{"formula": "calcium rhodium antimonide CaRh2Sb", "sg": "Fm-3m", "case": "(110) slab", "xc": "r²SCAN", "surface formation energy [J m-2]": 0.58}
{"formula": "1.4 µm of Al4AsSb3, doped to 1e15 cm⁻³", "xc": "diode avalanche simulation with ionisation coefficients from HSE06-matched PBE bands and PBE phonons", "breakdown voltage V_B [V]": 50.3}
{"formula": "Y2Fe2Br", "sg": "P-6m2", "xc": "r²SCAN", "atomic volume [Å3/atom]": 21.9}
{"formula": "HF with O=C(O)CCl at 170 °C and 20000 Pa", "xc": "Our DFT code (PBE-D3)", "remark": "the pressure is the additive's, beside 1,000 Pa of HF", "additive-assisted fraction of nitride ER": 0.98, "saddle point energy for additive-assisted oxide etching [eV]": -0.01, "log₁₀ of the nitride etch rate (ER) in nanometers per minute": 1.25, "log₁₀ of the nitride selectivity S_nitride": 5.84}
{"formula": "cesium aluminum oxide Cs3AlO3", "sg": "C2/m", "xc": "r²SCAN", "calculated density [g/cm³]": 4.93, "energy above the convex hull of competing phases [meV/atom]": 8, "cohesive energy per atom [eV/atom]": 4.11}
{"formula": "Th-Be compound ThBe2", "sg": "P6/mmm", "case": "(11-22) slab", "xc": "r²SCAN", "electron work function [eV]": 3.46}
{"formula": "pyrochlore samarium dititanate", "measured": "band gap = 3.5 eV", "xc": "HSE06", "remark": "4f levels left out", "theoretical E_g^dir [eV]": 4.49}
{"formula": "δ-Ni2Al3", "sg": "P-3m1", "measured": "formation enthalpy = -67.5 kcal/mol (298 K)", "xc": "r²SCAN", "ΔE_f [eV/atom]": -0.64}
{"formula": "Ca(OH)2 (hydrated lime)", "sg": "Pnma", "xc": "HSE06", "theoretical band gap [eV]": 6.29}
{"formula": "4H-SiC, doped with 10^19.5 cm⁻³ Al, grown at 1600 °C with anion share 0.7", "xc": "VASP (PBEsol)", "remark": "in holes, at the solubility limit", "log10 of the maximum achievable doping in cm⁻³": 19.55}
{"formula": "zirconium iridium germanide ZrIrGe", "sg": "Pnma", "xc": "r²SCAN", "ΔE_f [eV/atom]": -0.97}
{"formula": "ThZrSn", "sg": "I4/mmm", "xc": "r2SCAN+rVV10", "calculated density [g/cm³]": 8.95, "energy above the convex hull of competing phases [meV/atom]": 19, "cohesive energy per atom [eV/atom]": 5.77, "N(E_F) [per eV per atom]": 1.07}
{"formula": "ScOI (scandium oxyiodide)", "sg": "P4/nmm", "case": "(001) slab", "xc": "HSE06, with the vacuum from r2SCAN+rVV10", "IP (HSE06) [eV]": 6.37, "E_vac − E_C (HSE06) [eV]": 3.30}
{"formula": "thorium nickel rhodium phosphide Th2Ni7RhP", "sg": "Amm2", "xc": "r²SCAN", "atomic volume [Å3/atom]": 14.6}
{"formula": "Cs-Sr-Pt-Ag compound CsSr4Pt2Ag2", "sg": "Immm", "case": "(001) slab, different surface termination", "xc": "GGA-PBE", "electron work function [eV]": 2.02}
{"formula": "nickel palladium oxide NiPdO4", "sg": "Fdd2", "xc": "r2SCAN+rVV10", "atomic volume [Å3/atom]": 9.4}